Crystal  Space group  Functional  ε_1 at 633 nm  Imaginary permittivity ε″ at 633 nm
La3Rh2B2N3  I4/mmm  r2SCAN  11  8.7